rhombohedral LaAlO3 (R-3c), (V_Al + V_O) complex by hybrid DFT (HSE06) (remark: the host may rearrange around v_Al–v_O(+1); a level of v_Al–v_O may be missing) => metastable transition level above valence band (+1/0) 1.27 eV, metastable transition level below conduction band (+1/0) 4.19 eV
β-Ga2O3, (Zr_Ga + V_O) complex by hybrid DFT (HSE06) (remark: Zr_Ga–v_O(+2) is lower with its parts further apart) => metastable transition level above valence band (+2/+1) 1.86 eV, metastable transition level below conduction band (+2/+1) 2.34 eV
α-quartz GeO2, (P_Ge + H_i) complex by hybrid DFT (HSE06) => metastable transition level above valence band (+2/+1) 4.34 eV, metastable transition level below conduction band (+2/+1) 1.21 eV
theta-Al2O3, (Si_Al + V_O) complex by DFT (r2SCAN) (remark: some electrons of Si_Al–v_O(-4) may be the host's own; Si_Al–v_O(-4) may not be converged) => metastable transition level above valence band (-3/-4) 5.38 eV
monoclinic ZrO2 (P21/c), (Ca_Zr + N_O) complex by DFT (r2SCAN) (remark: the host may rearrange around Ca_Zr–N_O(0); Ca_Zr–N_O(-1) is lower with its parts further apart) => metastable transition level above valence band (0/-1) 1.79 eV